Bi4Te3S3 (Pmn21) / rVV10 (remark: without LO-TO splitting) / maximum zone-center phonon frequency (no LO-TO splitting) 251 cm⁻¹
rhombohedral ordered Mg$_{0.2}$Cd$_{0.2}$Zn$_{0.6}$S (R3m), +2% uniaxial strain along [1-100], other dimensions held / MACE-MPA-0 (machine-learned potential) / total energy per atom referenced to zero strain 2.557 meV atom⁻¹ / uniaxial stress (tension positive) 1.843 GPa
CoPS (Pmn21) / r²SCAN / computed energy gap 0.38 eV; vs lab value: CoPS (pyrite-type derivative, tetragonal): band gap = 0.4 eV (298 K)
triclinic CdGaAlSSe$_3$ (P1), +2% biaxial strain in the (001) plane / PBEsol / computed minimum direct band gap 1.871 eV
BeHgCdSe3 (Imm2) / r²SCAN / mass density 6.267 g/cm³ / avg. NN distance r$_{NN}$ 2.474 Å / a-axis lattice constant 4.030 Å / lattice parameter b 4.045 Å / c-axis lattice parameter 18.17 Å / ⟨d⟩ from the Se site to its 4 NNs 2.533 Å
trigonal TiGe$_2$O$_6$ (P-31m) / rigid-ion Morse (force field) / bulk elastic modulus 241 GPa
trigonal Ba$_3$Ga$_3$Ge$_2$SbO$_{14}$ (P321) / PBEsol / Hill shear modulus 42.30 GPa / Hill Young's modulus E$_H$ 111.0 GPa / C$_{11}$ 142.3 GPa / C$_{12}$ 69.14 GPa / C$_{13}$ 74.55 GPa
LaAl2In3Te6 (Cm) / PBEsol / Hill shear modulus 15.39 GPa / Hill Young's modulus E$_H$ 40.53 GPa / max. Γ phonon freq. (computed cell) 239.4 cm⁻¹ / energy relative to the composition-weighted average of LaInTe$_2$ and AlInTe$_2$ in their R3m forms 39.71 meV atom⁻¹ / Voigt-Reuss-Hill Poisson ratio ν$_{VRH}$ 0.317 / longitudinal wave speed c$_L$ in a polycrystal 3.078 km s⁻¹
trigonal MgBe$_2$F$_6$ (P-31m) / PBEsol (remark: doubtful) / hole conductivity effective mass (directional harmonic mean) 6.371 m_0
Al2AsP (C222) / PET-OMat-S (machine-learned potential) / Hill shear modulus 43.07 GPa / Hill Young's modulus E$_H$ 108.2 GPa / Voigt-Reuss-Hill Poisson ratio ν$_{VRH}$ 0.257 / theoretical Vickers hardness (H$_v$, empirical model) 6.504 GPa / longitudinal wave speed c$_L$ in a polycrystal 6.625 km s⁻¹ / transverse wave speed c$_T$ in a polycrystalline solid 3.791 km s⁻¹
Sc3GaAlN5 (R3m) / HSE06 / computed minimum direct band gap 3.683 eV
zinc silicate-III, +4.5% shear strain between [001] and [010] / HSE06 (remark: without LO-TO splitting) / maximum zone-center phonon frequency (no LO-TO splitting) 1035 cm⁻¹
tetragonal PdNiGe (P4/nmm), +0.5% uniaxial strain along [110] / LDA (VWN) / average DOS within approximately ±0.2 eV of the Fermi level 0.170 states/eV per atom
triclinic Hf$_2$NbV$_5$S$_{12}$ (P1), +3.6% biaxial strain in the (001) plane / HSE06 (remark: without LO-TO splitting) / maximum zone-center phonon frequency (no LO-TO splitting) 427 cm⁻¹
rhombohedral SrRuHgH$_6$ (R3m) / AM05 / C$_{13}$ 17.49 GPa / C$_{33}$ 40.22 GPa / C$_{44}$ 10.87 GPa / Voigt-Reuss-Hill Poisson ratio ν$_{VRH}$ 0.265 / longitudinal wave speed c$_L$ in a polycrystal 3.210 km s⁻¹ / transverse wave speed c$_T$ in a polycrystalline solid 1.816 km s⁻¹
tetragonal CaCdSi$_2$N$_4$ (I-4), on the lattice of CaZnSi2N4 / B3PW91 / computed minimum direct band gap 4.926 eV
tetragonal Ta$_2$RhSi$_2$ (P4/mbm) / OFR2 / average DOS within approximately ±0.2 eV of the Fermi level 0.582 states/eV per atom
orthorhombic Sr$_2$Ag (Pnnm), at 4 GPa / PBEsol / average DOS within approximately ±0.2 eV of the Fermi level 0.740 states/eV per atom
Ta$_3$AlC$_2$ MAX phase, at 16 GPa / TM / average DOS within approximately ±0.4 eV of the Fermi level 0.151 states/eV per atom
cubic HfNbCr$_4$ (F-43m), +3% biaxial strain in the (110) plane, other dimensions held / r²SCAN (remark: without LO-TO splitting) / maximum zone-center phonon frequency (no LO-TO splitting) 341 cm⁻¹
orthorhombic SnCSi (Imm2) / r²SCAN / formation enthalpy 0.58 eV/atom
Mg3Ga3Si2TaO14 (P321) / LDA (remark: doubtful) / hole conductivity effective mass (directional harmonic mean) 5.804 m_0
cubic Sc$_2$ZnIn (Fm-3m) / r²SCAN / average DOS within approximately ±0.2 eV of the Fermi level 0.702 states/eV per atom / average Fermi velocity 3.101 10⁵ m/s
cubic ordered Mg$_{0.5}$Zn$_{0.5}$InF$_3$ (Fm-3m) / LDA / average volume per atom 12.9 Å^3/atom
rhombohedral CaAgSeCl (R-3m) / optB88-vdW (remark: doubtful: it relaxed to a cell whose proportions differ from the given one's by over 8%) / bulk elastic modulus 44 GPa
KLiHgS2 (I-4m2) / TASK / m$_e$* 0.36 m_0
chalcopyrite magnesium silicon nitride, +1% biaxial strain in the (001) plane / vdW-DF2 / total energy per atom referenced to zero strain 1.275 meV atom⁻¹ / average in-plane stress (tensile positive) 1.897 GPa
hexagonal LiSrP (P-6m2) / GW (G0W0@PBE) / computed minimum direct band gap 1.709 eV
orthorhombic Sc$_3$Se$_2$S (Cmcm) / HSE06 / formation enthalpy -1.83 eV/atom
monoclinic KSbSe$_2$ (C2/c) / PET-MAD-S 1.6 (machine-learned potential) / Hill shear modulus 8.24 GPa / Hill Young's modulus E$_H$ 20.92 GPa / Voigt-Reuss-Hill Poisson ratio ν$_{VRH}$ 0.270 / longitudinal wave speed c$_L$ in a polycrystal 2.572 km s⁻¹ / transverse wave speed c$_T$ in a polycrystalline solid 1.445 km s⁻¹ / elastic-constant Debye temperature T$_D$ 148.4 K
cubic La$_4$SeO$_3$ (Pm-3m) / r²SCAN / formation enthalpy -2.56 eV/atom
MgYAu2Cd2 (P-3m1) / r²SCAN (remark: without LO-TO splitting) / maximum zone-center phonon frequency (no LO-TO splitting) 227 cm⁻¹